Calculated properties

compound & space group & system & method & result \\
\hline
FeZn & P4/mmm & transition: Curie & r2SCAN fit to orders & T$_C$^MFA (total-energy mapping) 2196 K; Curie-Weiss temperature from energy mapping 2196 K; width of the magnon spectrum from mapping the energies of magnetic orders onto a spin model 912 meV; spin-wave stiffness D from energy mapping 360 meV Å² \\
Ra$_4$Ir$_2$O$_9$ & P$\bar{3}$m1, no. 164 & transition: Curie & r2SCAN fit to orders & T$_C$^MFA (total-energy mapping) 594 K; Curie-Weiss temperature from energy mapping 594 K; width of the magnon spectrum from mapping the energies of magnetic orders onto a spin model 250 meV \\